Q: What does HSE06 give for monoclinic Tl2VHCl6 [No. 14]?
A: The maximum magnitude of the atomic-sphere moment μ(V) is 1.75 μ_B.

Q: What does HSE06 give for monoclinic Bi5Ga2O12 [No. 12]?
A: The maximum magnitude of the atomic-sphere moment μ(O) is 0.11 μ_B.

Q: What does HSE06 give for monoclinic O2F [No. 8]?
A: The maximum magnitude of the atomic-sphere moment μ(O) is 0.45 μ_B and the maximum magnitude of the atomic-sphere moment μ(F) is 0.35 μ_B.

Task: estimate the HSE06 result for monoclinic RbAcRhO3 [No. 12].
Answer: maximum magnitude of the atomic-sphere moment μ(Rh) 0.60 μ_B and maximum magnitude of the atomic-sphere moment μ(O) 0.25 μ_B

Q: What does HSE06 give for rhombohedral Sc2HfN2 [No. 166]?
A: The maximum magnitude of the atomic-sphere moment μ(Sc) is 0.14 μ_B.

Q: What does HSE06 give for monoclinic Na4CrV3O8 [No. 12]?
A: The maximum magnitude of the atomic-sphere moment μ(Cr) is 2.47 μ_B and the maximum magnitude of the atomic-sphere moment μ(V) is 1.53 μ_B.

Q: What does HSE06 give for CeAsTe [I4/mmm]?
A: The maximum magnitude of the atomic-sphere moment μ(Ce) is 0.99 μ_B.

Q: What does HSE06 give for NaReO2F2 [Cmcm]?
A: The maximum magnitude of the atomic-sphere moment μ(Re) is 0.60 μ_B.

Task: estimate the HSE06 result for monoclinic NaCr2MoF8 [No. 12].
Answer: maximum magnitude of the atomic-sphere moment μ(Cr) 3.08 μ_B and maximum magnitude of the atomic-sphere moment μ(Mo) 1.77 μ_B

Q: What does HSE06 give for tetragonal CaMg30CoO32 [No. 123]?
A: The maximum magnitude of the atomic-sphere moment μ(Co) is 2.58 μ_B.

Task: estimate the HSE06 result for orthorhombic VP4O12 [No. 60].
Answer: maximum magnitude of the atomic-sphere moment μ(V) 0.79 μ_B

Task: estimate the HSE06 result for trigonal Rb3Na2RhF9 [No. 164].
Answer: maximum magnitude of the atomic-sphere moment μ(Rh) 0.62 μ_B